one-shot HSE06 on r²SCAN+rVV10 orbitals and geometries gives an unsupported (001) nanosheet comprising 6 cationic layers of orthorhombic Pca21-ZrO2 (polar axis c, 1×2 cell, with 2 × (OH⁻ added on the positive face and H⁺ added on the negative face), doped with 2 N for O and 1 O vacancy per 53 Å² cell, dopants in the middle layers) (remark: not checked against measurements; the doped film is only metastable) a dopant solution energy referenced to NH3 (taken up) and H2O (released) of 2.870 eV per N.
r²SCAN+rVV10 gives a substrate-free Hf0.5Zr0.5O2 film 6 cation layers thick, cut parallel to the (-111) plane of the monoclinic P21/c crystal (Hf and Zr in alternate planes, bare, doped with 2 N for O and 1 O vacancy per 44 Å² cell, dopants in the middle layers) (remark: not checked against measurements) a dopant solution energy referenced to NH3 (taken up) and H2O (released) of 3.319 eV per N and an absolute change on doping in the vacuum-level difference between the two faces of 0.28 eV.